First-principles data

Crystal  System  Method  Remark  Lower limit of log10 of the uptake rate on Mo(110) over that on Ta2O5 (250 °C)  Lower limit of log10 of the uptake rate on Mo(110) over that on Ta2O5 (400 °C)  Upper limit of log10 of the uptake rate on Mo(110) over that on Ta2O5 (250 °C)  Upper limit of log10 of the uptake rate on Mo(110) over that on Ta2O5 (400 °C)
clean Mo(110) surface versus an a-Ta2O5 surface with 4.7 OH groups per nm²  initial uptake of MoO2Cl2 after the inhibitor ethanol (100 Pa; a layer with a one-molecule gap in each cell wherever it stays), gas-phase precursor at a pressure of 10 Pa  transition-state theory on r2SCAN+rVV10 (no better than guessing on published processes)  this method missed its lab check on sticking probabilities; first steps on ideal surfaces, not a film's selectivity; one patch of a glass that a learned potential made; the limits are for a further step that takes 1 s or no time; the slab has a lower form; this approach missed its lab check on selectivity; uptake on Mo(110) is rough; uptake on Ta2O5 is rough  0.0  0.2  1.3  1.5